DFT results

Task: estimate the MACE-MPA-0 (machine-learned potential) result for Ga4BAs5 (R3m) (+1% uniaxial deformation along [11-20], cell otherwise fixed).
Answer: min. optical phonon freq. at Γ (imag. as negative) 43.70 cm-1

Task: estimate the HSE06 result for C5Si3 (Amm2) (remark: doubtful).
Answer: calculated bandgap energy 0.51 eV